We ran HSE06 (partly with r2SCAN force constants) + T-matrix and Boltzmann transport on Ga on C's site in 4H-SiC in P63mc (4H polytype, hexagonal (h) C site, charge +2, 3 unpaired electrons, no free-carrier scattering, averaged over directions) (remark: the same calculation in r2SCAN missed its lab check on dopants that give free carriers; the defect's scattering is probably a little low; leaves out scattering by the defect's spin or reorientation; from a small supercell, whose images affect the defect strongly) and found that its lattice thermal conductivity at 300 K (1e17 defects/cm³) is 466 W/(m K), its lattice thermal conductivity at 300 K (1e18 defects/cm³) is 434 W/(m K), its lattice thermal conductivity at 300 K (1e19 defects/cm³) is 338 W/(m K) and its lattice thermal conductivity at 300 K (1e20 defects/cm³) is 172 W/(m K).